{"compound": "cubic Y2O3", "space_group": "Ia-3", "system": "F on O's site next to F on O's site, charge 0, atom: F with 4 Y at 2.28 to 2.56 Å, 1 F at 2.48 Å and 3 O at 2.77 to 2.88 Å, part of the defect", "method": "PBEsol ΔSCF on r²SCAN geometries", "remark": "such values missed their lab check, which had only other elements", "F 1s BE shift referenced to the fluorine-on-oxygen defect with charge +1 [eV]": -0.49}
{"compound": "the reactant complex of the gas-phase reaction Hf(MeCp)2(CH3)2 + Si(OH)2(OSiH3)2 → Hf(OSi(OH)(OSiH3)2)(MeCp)2(CH3) + CH4", "system": "singlet; second reactant: a molecular model of a geminal silanol; surface modeled: silica", "method": "ωB97X-D3(BJ)", "Hf-C bond length (bond that breaks during the reaction) [angstrom]": 2.28, "MBO of the Hf–C bond that breaks in the reaction": 1.02, "H-O bond length (bond that breaks during the reaction) [angstrom]": 0.97, "MBO of the H–O bond that breaks in the reaction": 0.88, "separation of the hafnium and oxygen atoms between which the reaction forms a bond [angstrom]": 4.07, "Mayer bond index of the Hf-O bond that the reaction creates": 0.00}
{"compound": "bare rutile TiO2(110)", "system": "Cl atom (in Cl3Si; bonded to Si, and to Ti of the surface; Cl-Si 2.18 Å, Cl-surface Ti 2.66 Å) of the adsorbed product of the step Si2Cl6 → SiCl3* + SiCl3* (SiCl3 = trichlorosilyl), coverage 0.87 per nm²", "method": "r²SCAN ΔSCF on r²SCAN+rVV10 geometries", "remark": "its lab check passed, but had no case like this; the product may have lower forms", "BE(Cl 2p3/2) relative to E_vac of the surface prior to adsorption (single-line experimental calibration) [eV]": 204.71}
{"compound": "β-Si3N4(0001) with 6.0 NH2 and 6.0 NH per nm²", "system": "band of the scissor of CH2 bonded to C and Si (one mode per cell) at the reacting site after the step N-H* + Si(nPr)(OMe)3 → N-Si(nPr)(OMe)2* + MeOH, 1.5 nm² cell", "method": "GGA-PBEsol", "remark": "not checked against measurements; the product may have lower forms; rough, from few k-points", "IIR per cell (in-plane, x + y) [km/mol]": 1.5}
{"compound": "amorphous multicomponent oxide with In, Ga and Zn cations in a mole ratio of 3:2:1", "system": "Zn atom (bonded to 5 O; 2.64 Å from the defect) at an O vacancy holding one H (charge -1; as H on metal; the missing O was bonded to 1 In, 2 Ga and 1 Zn; nearest metals Ga at 1.8 Å, In at 1.9 Å, Ga at 2.3 Å, Zn at 2.3 Å and Ga at 3.5 Å)", "method": "r²SCAN", "remark": "not checked against measurements; a learned potential made the glass; metals trap two of the electrons, and in HSE06 such forms are almost never as stable as charge +1; without the cell's charged background, about 0.2 eV higher per unit of positive charge; with the core hole its sign may differ", "initial-state Zn 1s core-level binding energy shift relative to the Zn average in the defect-free film [eV]": -0.10, "Zn 1s binding energy shift in the initial-state approximation, relative to the same atom without the defect [eV]": -0.08}
{"compound": "slab model of the antipolar orthorhombic Pbca ZrO₂ (001) surface (free-standing, 6 cation layers)", "system": "(hkl) on the 10.1 × 5.3 × 5.1 Å cell, no adsorbates, 1 Ti replacing Zr per 53 Å² in-plane cell, dopants in the outermost cation plane", "method": "PBEsol on r²SCAN+rVV10 geometries", "remark": "the same calculation in r2SCAN+rVV10 missed its lab check", "energy of Ti segregation from the film's central layers (negative if exothermic) [eV per Ti]": -0.882}
{"compound": "amorphous In-Zn oxide (In:Zn = 1:3)", "system": "Zn atom (bonded to 4 O; to 5 O without the defect; 2.47 Å from the defect) at an O vacancy (charge +2; the missing O was bonded to 2 In and 2 Zn; nearest metals In at 2.4 Å, In at 2.5 Å, Zn at 2.5 Å, Zn at 2.9 Å and Zn at 2.9 Å)", "method": "r²SCAN", "remark": "not checked against measurements; a learned potential made the glass; without the cell's charged background, about 0.2 eV higher per unit of positive charge; with the core hole its sign may differ", "initial-state Zn 1s core-level binding energy shift relative to the Zn average in the defect-free film [eV]": 0.21, "Zn 1s binding energy shift in the initial-state approximation, relative to the same atom without the defect [eV]": 0.22}
{"compound": "gas-phase reaction [Ti(CF3)4]2 → 2 Ti(CF3)4", "method": "a collision-limit estimate on PBE0-D3(BJ)", "remark": "not checked against measurements; the functionals disagree widely; a species has a lower, rearranged form", "log₁₀ of the upper-bound high-pressure-limit rate coefficient in s⁻¹ at 200 °C": 10.7, "log₁₀ of the upper-bound high-pressure-limit rate coefficient in s⁻¹ at 300 °C": 12.6}
{"compound": "bilayer of GaSe-type GaInS2 (S-Ga-In-S from the bottom) on SnS2 in AbC AbbA stacking", "system": "stacking written from the bottom layer up, anion sites capitalized, lattice mismatch fully accommodated by strain", "method": "DFT-LDA", "remark": "not checked against measurements", "interlayer gap Δz between the interfacial atomic planes [angstrom]": 2.817, "electrostatic potential offset between vacuum plateaus (top minus bottom) [mV]": -330.1, "interlayer shear mode (SM) frequency for rigid layers [1/cm]": 20.6, "interlayer breathing frequency ωLB in the rigid-layer model [1/cm]": 30.2}
{"compound": "interstitial H near the interface of SiO2 on relaxed Si0.25Ge0.75(001)", "system": "depth 0.6 Å in Si₀.₂₅Ge₀.₇₅ (interface 2), 2-fold Si coordination for q = +1, 1-fold for q = -1", "method": "HSE", "remark": "one site in one model; its rebonding leaves an atom further out short of a bond", "net spin magnetic moment in charge state -1 [μB]": 0.00, "distance from the H atom to its nearest bonded neighbor, Si, in the -1 charge state [angstrom]": 1.508, "IAO charge on the hydrogen atom (q = -1) [e]": -0.17}
{"compound": "hexagonal La2O3", "space_group": "P-3m1", "system": "Y on La's site, charge +1, spin 1/2, about C1 symmetry, nucleus: La with 7 O at 2.32 to 2.80 Å, 2.8 Å from the atom with the most spin", "method": "DD-PBE0 on HSE06 geometries", "remark": "the isotropic part lacks core polarization", "¹³⁹La isotropic hyperfine coupling constant [MHz]": -18.3, "anisotropic ¹³⁹La hyperfine coupling constant b (A∥ = a + 2b) [MHz]": 0.78}
{"compound": "amorphous Ga-Zn oxide (Ga:Zn = 1:5)", "system": "O atom (neighbours Ga at 1.80 Å (which has 4 O), Zn at 1.89 Å (4 O), Zn at 1.90 Å (4 O)), defect-free, quenched sample 3, 1 eV broadening, energy scale calibrated to ZnO's measured peak", "method": "r²SCAN with a full core hole", "remark": "such values missed their lab check; a learned potential made the glass", "oxygen K-edge XAS onset (0.25 Mb cross-section threshold) [eV]": 532.42, "centroid energy of the O K-edge absorption spectrum between 528 and 548 eV [eV]": 538.81, "O K-edge NEXAFS peak position (1st of 2) [eV]": 535.9, "energy of the 2nd of 2 maxima in the oxygen K-edge X-ray absorption spectrum [eV]": 545.4}